First-principles data

* FeIr2Ti3 [P4/mmm, tetragonal], (101) surface plane, 5.6 Å thick layer: PBEsol γ_surf 2.7 J/m^2
* AlNZr6 [R-3, rhombohedral], (11-20) surface plane, 4.2 Å thick layer: PET-OMAD-S (machine-learned potential) γ_surf 1.8 J/m^2
* CaZn2P2 [P-3m1], (10-11) surface, 12.3 Å film: vdW-DF2 γ_surf 0.9 J/m^2
* BrO4Tl [Pnma, orthorhombic], (001) surface plane, 3.8 Å thick layer: LDA γ_surf 0.3 J/m^2
* C4MoNbTi2 [R-3m, rhombohedral], (11-20) surface plane, 6.1 Å thick layer: LDA (remark: doubtful: it includes the strain energy of another functional's geometry) γ_surf 3.7 J/m^2
* AlTi5Zn4 [P4/mmm, tetragonal], (110) surface plane, 7.9 Å thick layer: PET-OMat-S (machine-learned potential) γ_surf 1.6 J/m^2
* C2HfSi [Pmc21, orthorhombic], (010) surface plane, 6.2 Å thick layer: HSE06 γ_surf 2.2 J/m^2
* NbRh2Al3 [P4/mmm], (110) surface, 8.3 Å film: PBEsol γ_surf 2.1 J/m^2
* Al2Ti [Pmmn, orthorhombic], (010) surface plane, 3.7 Å thick layer: LDA (remark: doubtful: it includes the strain energy of another functional's geometry) γ_surf 1.8 J/m^2
* MgO5Si2 [Cmcm, orthorhombic], (001) surface plane, 4.8 Å thick layer: r2SCAN γ_surf 1.0 J/m^2
* AgMgSr6 [I4/mmm, tetragonal], (100) surface plane, 5.7 Å thick layer: PBEsol γ_surf 0.4 J/m^2
* TaNb4Ru5 [P4/m], (110) surface, 10.1 Å film: HSE06 (remark: doubtful: it includes the strain energy of another functional's geometry) γ_surf 2.5 J/m^2